Calculated properties

1. Ac2NiReO6 [P21/c]: r2SCAN+U density 10.17 g/cm³, energy above competing phases 85 meV/atom
2. Cr2NbWO8 [P2]: DFT-r2SCAN energy of formation -2.50 eV per atom
3. PrGa2 [P6/mmm], spin polarization neglected: DFT-PBE (remark: 4f levels left out) calculated band gap 0.00 eV
4. Na4MgO3 [P-1]: DFT-r2SCAN density 2.45 g/cm³, cohesive energy 3.52 eV/atom